First-principles data

1. La5Se5S in C2/m, no. 12: r2SCAN+rVV10 permittivity at 633 nm (ε1) 2.6, permittivity at 633 nm (ε2) 1.5
2. Tl3UI7 in P1: r2SCAN+U site moments (U) 2.09 μB
3. Ca3PtO6 in R-3, no. 148: r²SCAN sizes of spin moments (with spin-orbit coupling, Pt) 0.43 μB, sizes of spin moments (with spin-orbit coupling, O) 0.12 μB, net spin moment (with spin-orbit coupling) 1.37 μB per formula unit
4. KCuHg2Cl8 in P-1, no. 2: r2SCAN+rVV10 electrons per atom (filled shells, K 3p) 6.0, band centre from the valence band top (filled shells, K 3p) -11.60 eV, electrons per atom (filled shells, Cu 3d) 9.2, band centre from the valence band top (filled shells, Cu 3d) -2.75 eV, electrons per atom (filled shells, Hg 5d) 9.9, band centre from the valence band top (filled shells, Hg 5d) -5.49 eV